crystal & case & method & remark & ground-state spin multiplicity \\
\hline
gaseous Cr(CO)5(OH2)⁻ & in loosely held pieces, anion of: aquapentacarbonylchromium & ωB97M-V//ωB97X-D3(BJ) & - & 2 \\
gaseous CuO(acac) & acac: acetylacetonate & ωB97M-V//ωB97X-D3(BJ) & - & 3 \\
gaseous FeCpEt(CO)2⁻ & anion of: dicarbonyl(cyclopentadienyl)(ethyl)iron & ωB97M-V//ωB97X-D3(BJ) & - & 2 \\
gaseous Cr(C6H6)⁻ & in loosely held pieces, anion of: (benzene)chromium & ωB97M-V//ωB97X-D3(BJ) & - & 6 \\
gaseous Fe(acac)3⁻ & anion of: tris(acetylacetonato)iron & ωB97M-V//ωB97X-D3(BJ) & - & 5 \\
gaseous Fe(iPr-amd)2 & name: bis(N,N'-diisopropylacetamidinato)iron & ωB97M-V//ωB97X-D3(BJ) & - & 5 \\
gaseous CoFCl(tmeda)⁺ & cation of: chlorofluoro(tetramethylethylenediamine)cobalt & ωB97M-V//ωB97X-D3(BJ) & - & 5 \\
gaseous Co(tmeda)(C2H5)Cl & tmeda: tetramethylethylenediamine & ωB97M-V//ωB97X-D3(BJ) & - & 4 \\
gaseous W(CO)4(PMe3)⁺ & cation of: tetracarbonyl(trimethylphosphine)tungsten & ωB97M-V//ωB97X-D3(BJ) & - & 2 \\
gaseous Ru((CH3)3CNH)Cl3 & - & ωB97M-V//ωB97X-D3(BJ) & - & 1 \\
gaseous Rh(C2H5)Cl3I & - & ωB97M-V//ωB97X-D3(BJ) & a species has a lower, rearranged form & 3 \\
gaseous PtOCl2(CO)2 & - & ωB97M-V//ωB97X-D3(BJ) & a species has a lower, rearranged form & 3 \\